formula, space group, theory, mean electron mass [electron masses]
tetragonal cesium potassium palladium hydride CsKPdH₄, "I4̄m2, #119", DFT-r2SCAN, 0.81
tetragonal AsBaMn₂P, "I4mm, #107", DFT-r2SCAN, 0.36